{"compound": "ZrAg/SiGe(110) Schottky junction", "method": "r²SCAN with HSE06 band edges", "remark": "this method failed its lab check", "electron barrier [eV]": 0.49, "hole barrier [eV]": 0.54}
{"compound": "Ti/In2AsP(110) Schottky junction", "method": "r²SCAN with HSE06 band edges", "remark": "this method failed a lab check: a barrier's change between two contacts on one III–V crystal; this method failed a lab check: a barrier's change between two nitrides or other such compounds on Si or Ge", "electron barrier [eV]": -0.01, "hole barrier [eV]": 0.76}
{"compound": "TaC/6H-SiC(000-1) Schottky junction", "method": "r²SCAN with HSE06 band edges", "remark": "this method failed its lab check", "electron barrier [eV]": 0.07, "hole barrier [eV]": 2.83}
{"compound": "CuGa2/AlGaAs2(110) Schottky junction", "method": "r²SCAN with HSE06 band edges", "remark": "this method failed its lab check", "electron barrier [eV]": 1.06, "hole barrier [eV]": 0.68}
{"compound": "P4/mbm YB4(110)/R-3m CdCl2(0001) interface", "method": "r²SCAN+rVV10 with HSE06 band edges", "remark": "this method failed a lab check: a barrier's change between two metals on one substrate", "electron barrier [eV]": 0.26, "hole barrier [eV]": 4.60}
{"compound": "Ag(111)/1L-phosphorene", "method": "r²SCAN+rVV10 with HSE06 band edges", "remark": "this method failed a lab check: a barrier's change between two contacts, against spectra", "electron barrier [eV]": 0.445, "hole barrier [eV]": 1.072}
{"compound": "Fd-3m Bi2Ru2O7(110) on P-4m2 InGaAs2(100) [zincblende (110)]", "method": "r²SCAN+rVV10 with HSE06 band edges", "remark": "this method failed a lab check: a barrier's change between two metals on one substrate", "electron barrier [eV]": 0.01, "hole barrier [eV]": 0.55}
{"compound": "Au3Cu/GaN(000-1) Schottky junction", "method": "r²SCAN with HSE06 band edges", "remark": "this method failed its lab check", "electron barrier [eV]": 2.72, "hole barrier [eV]": 0.43}